{"compound": "Si4GeC3", "space_group": "P-43m", "method": "PW91+SOC", "remark": "doubtful", "density of states within about 0.4 eV of the Fermi level [states/eV per atom]": 0.113}
{"compound": "ordered In0.25Ga0.5Al0.25P", "space_group": "C2", "method": "revPBE+D3(BJ)", "remark": "doubtful: it includes the strain energy of another functional's geometry", "energy of formation [eV per atom]": -0.34}
{"compound": "LaSi", "space_group": "Cmcm", "system": "Zr_La center (15-fold site), x_Zr = 12.5%", "method": "LAK", "density of states within about 0.4 eV of the Fermi level [states/eV per atom]": 0.629}
{"compound": "PtMnS4", "system": "2D form", "method": "PBE", "ionization potential [eV]": 6.17}